DFT results

Crystal  Symmetry  Case  Theory  Remark  Median energy of optical excitations [eV]
BaPbTi2O6  P4mm  (2,2) superlattice  MS2  doubtful  5.631
SrCaTi2O6  P4/mmm  (1,1) superlattice  DD-r2SCANH  -  8.275
BaCaMg4Sb4  Cmme  (2,2) superlattice  r²SCAN  -  3.331
germanium disulfide  P42/nmc  -  rev-vdW-DF2  -  5.390
gallium phosphate  I-4  -  DSH  -  17.82
Mg4ZnHgAs4  P3m1  (1,1) superlattice  HSE06  -  3.993